r²SCAN gives the yttrium cobalt ruthenium phosphide Y2CoRu3P4 (C222) (+1% (001) biaxial strain) a lowest optical phonon at the zone centre (negative if imaginary) of 99.34 cm⁻¹.
PBEsol gives BaZn3Si (I4mm) a lowest optical phonon at the zone centre (negative if imaginary) of 86.50 cm⁻¹, a resistivity from phonons at 300 K (in the basal plane) of 23.95 μΩ cm, a resistivity from phonons at 300 K (along c) of 25.76 μΩ cm, an electron-phonon coupling constant λ of 0.516 and an electrons' mean free path at 300 K of 6.308 nm.